Simulation summary

Compound & Case & Method & Remark & Ground-state spin multiplicity \\
\hline
gaseous CoI⁺ & cation of: cobalt monoiodide & ωB97M-V//ωB97X-D3(BJ) & - & 4 \\
gaseous MoF3 & name: molybdenum trifluoride & ωB97M-V//ωB97X-D3(BJ) & - & 4 \\
gaseous Hf(MeCp)Me(OMe)⁺ & cation of: methoxo(methyl)(methylcyclopentadienyl)hafnium & ωB97M-V//ωB97X-D3(BJ) & - & 1 \\
gaseous Co(hfac)3 & hfac: hexafluoroacetylacetonato & ωB97M-V//PBE0-D3(BJ) & - & 1 \\
gaseous Co(MeCp)H⁺ & rearranged, cation of: hydrido(methylcyclopentadienyl)cobalt & ωB97M-V//ωB97X-D3(BJ) & - & 3 \\
gaseous MnBr(CO)3 & name: bromotricarbonylmanganese & ωB97M-V//ωB97X-D3(BJ) & - & 1 \\
gaseous Mo(SiCl(OSiH3)2)Cl4 & - & ωB97M-V//ωB97X-D3(BJ) & - & 2 \\
gaseous TiHF⁻ & anion of: fluorohydridotitanium & ωB97M-V//ωB97X-D3(BJ) & a ground state's spin is unsure; spin-contaminated & 2 \\